Simulation summary

Fe_{i}–H_{i} in diamond cubic Si (space group Fd-3m) (charge +2, spin 3/2, about Cs symmetry, nucleus: Si with 4 Si at 2.34 to 2.36 Å, 4.79 Å from the atom with the most spin, mean of 2 alike) was studied in HSE06, where its Voronoi spin population of the atom equals 0.011 electrons, its N_s↑ − N_s↓ in the atom's PAW sphere equals 0.001 electrons and its N_p↑ − N_p↓ in the atom's PAW sphere equals 0.006 electrons.